First-principles data

Formula & Space group & System & Method & Result \\
\hline
xenon(II) bromide & P2₁/c & - & r2SCAN+rVV10 & calculated density 3.85 g cm⁻³; atomisation energy per atom 1.04 eV per atom \\
SrSc3As3 & Pnma & - & r2SCAN & calculated density 4.32 g cm⁻³; E_compound − E_competing phases 188 meV atom⁻¹; atomisation energy per atom 4.44 eV per atom; electronic density of states at the Fermi level N(EF) 0.42 per eV per atom \\
hafnium(II) oxide & C2/m & NSP calculation & r2SCAN & calculated density 11.52 g cm⁻³; atomisation energy per atom 7.42 eV per atom; electronic density of states at the Fermi level N(EF) 0.145 per eV per atom \\
Sn₃NbTe₅ & P1 & - & r2SCAN+rVV10 & calculated density 6.44 g cm⁻³; E_compound − E_competing phases 33 meV atom⁻¹; atomisation energy per atom 3.64 eV per atom; electronic density of states at the Fermi level N(EF) 0.36 per eV per atom \\